Computed values

Calculations on Mg2Pb2SSe3 in P3m1 with vdW-DF-cx (remark: without LO-TO splitting) yield a maximum zone-center phonon frequency (no LO-TO splitting) of 339 cm⁻¹.
Calculations on Zr3CoNi2Si3 in P-62m with PBEsol (remark: without LO-TO splitting) yield a maximum zone-center phonon frequency (no LO-TO splitting) of 334 cm⁻¹.
Calculations on Ti2MoAlN2 in Imm2 (at 4 GPa) with r2SCAN (remark: without LO-TO splitting) yield a maximum zone-center phonon frequency (no LO-TO splitting) of 688 cm⁻¹.
With rVV10, we obtain for BaAs2Te4 in R-3m (remark: without LO-TO splitting) a maximum zone-center phonon frequency (no LO-TO splitting) of 176 cm⁻¹.
With r2SCAN, we obtain for alpha-SrSiO3 in C2/c (remark: without LO-TO splitting) a maximum zone-center phonon frequency (no LO-TO splitting) of 1149 cm⁻¹.
Calculations on Y2In2GaN5 in R-3m with r2SCAN (remark: without LO-TO splitting) yield a maximum zone-center phonon frequency (no LO-TO splitting) of 599 cm⁻¹.
Calculations on NiRu3Cu8 in P-3m1 with r2SCAN (remark: without LO-TO splitting) yield a maximum zone-center phonon frequency (no LO-TO splitting) of 261 cm⁻¹.
With PBEsol, we obtain for CaLaPdAu in F-43m (remark: without LO-TO splitting) a maximum zone-center phonon frequency (no LO-TO splitting) of 178 cm⁻¹.
Calculations on Be2Ge2P3Sb in C2 with HSE06 (remark: without LO-TO splitting) yield a maximum zone-center phonon frequency (no LO-TO splitting) of 595 cm⁻¹.
With HSE06, we obtain for CoPt2Cu in P4/mmm (remark: without LO-TO splitting) a maximum zone-center phonon frequency (no LO-TO splitting) of 232 cm⁻¹.
With SevenNet-0 (machine-learned potential), we obtain for Sr3CoO6 in C2/m (remark: without LO-TO splitting) a maximum zone-center phonon frequency (no LO-TO splitting) of 572 cm⁻¹.
Calculations on LiNbO3-type ZnTiO3 in R3c (-3% [0001] uniaxial strain) with r2SCAN (remark: without LO-TO splitting) yield a maximum zone-center phonon frequency (no LO-TO splitting) of 789 cm⁻¹.
Calculations on Sc3Pd2Zn in P4/mmm with HSE06 (remark: without LO-TO splitting) yield a maximum zone-center phonon frequency (no LO-TO splitting) of 272 cm⁻¹.
With SevenNet-l3i5 (machine-learned potential), we obtain for NiAgGaAl in F-43m (remark: without LO-TO splitting) a maximum zone-center phonon frequency (no LO-TO splitting) of 250 cm⁻¹.
With PBEsol, we obtain for Ba3LaC4 in I4/mmm (remark: without LO-TO splitting) a maximum zone-center phonon frequency (no LO-TO splitting) of 444 cm⁻¹.
Calculations on LiTaF6 in Fm-3m with PET-MAD-S 1.6 (machine-learned potential) (remark: without LO-TO splitting) yield a maximum zone-center phonon frequency (no LO-TO splitting) of 705 cm⁻¹.
With PET-OMAD-S (machine-learned potential), we obtain for MgZnAl in P-62m (remark: without LO-TO splitting) a maximum zone-center phonon frequency (no LO-TO splitting) of 299 cm⁻¹.
With PBEsol, we obtain for NbAuLi in Cmme (under 6 GPa) (remark: without LO-TO splitting) a maximum zone-center phonon frequency (no LO-TO splitting) of 463 cm⁻¹.
Calculations on CoPt2 in Immm with r2SCAN (remark: without LO-TO splitting) yield a maximum zone-center phonon frequency (no LO-TO splitting) of 191 cm⁻¹.
Calculations on Hf2N2Se in Immm with r2SCAN (remark: without LO-TO splitting) yield a maximum zone-center phonon frequency (no LO-TO splitting) of 684 cm⁻¹.
Calculations on ZrPtCoAl in F-43m with vdW-DF2 (remark: not the ground state; without LO-TO splitting) yield a maximum zone-center phonon frequency (no LO-TO splitting) of 224 cm⁻¹.
With PBEsol, we obtain for BaLaCu2Sb2 in P-3m1 (remark: without LO-TO splitting) a maximum zone-center phonon frequency (no LO-TO splitting) of 198 cm⁻¹.
With PBEsol, we obtain for Y2O2Te in I4/mmm (+0.8% biaxial strain in the (110) plane) (remark: without LO-TO splitting) a maximum zone-center phonon frequency (no LO-TO splitting) of 520 cm⁻¹.
With PET-OMat-S (machine-learned potential), we obtain for Al3NAs2 in P3m1 (remark: without LO-TO splitting) a maximum zone-center phonon frequency (no LO-TO splitting) of 657 cm⁻¹.